Calculations on a neutral C vacancy (site 1 of 5) in TiSi3TaC5 (P3m1) (40-atom cell) with DFT (LDA) yield a density of states within about 0.4 eV of the Fermi level of 0.209 states/eV per atom. With DFT-r2SCAN, we obtain for a neutral yttrium vacancy (14-fold site) in Y₄Co₄Ga (C2/m, monoclinic) (27-atom simulation cell) a density of states within about 0.4 eV of the Fermi level of 0.722 states/eV per atom, a spin polarisation near the Fermi level of -10.62 %, a net spin moment of the cell of 9.581 μB and a largest spin moment on one atom of 1.324 μB. With DFT-HSE06, we obtain for Zr₃GeN₂ (P6₃/mmc, hexagonal) a density of states within about 0.4 eV of the Fermi level of 0.279 states/eV per atom. Calculations on substitutional silver on the platinum site in PtCoO₂ delafossite (x_Ag = 14.3%) with AM05 yield a density of states within about 0.4 eV of the Fermi level of 0.331 states/eV per atom. Calculations on HfZrIr₂Ni₂ (Pm, monoclinic) with r2SCAN+rVV10 yield a density of states within about 0.4 eV of the Fermi level of 0.693 states/eV per atom and an energy of mixing from HfIrNi and ZrIrNi in the Cmcm structure of 0.886 meV/atom. Calculations on substitutional selenium on the carbon site in tetragonal yttrium dicarbide (1 in every 16 substituted) with optB88-vdW yield a density of states within about 0.4 eV of the Fermi level of 0.254 states/eV per atom. Calculations on a neutral zirconium vacancy in K₂ZrTaO₆ (Fm3̄m, cubic) (40-atom simulation cell) with DFT-HSE06 yield a density of states within about 0.4 eV of the Fermi level of 0.593 states/eV per atom. Calculations on a neutral boron interstitial in AlB2-type hafnium diboride (24-atom simulation cell) with DFT-r2SCAN yield a density of states within about 0.4 eV of the Fermi level of 0.137 states/eV per atom.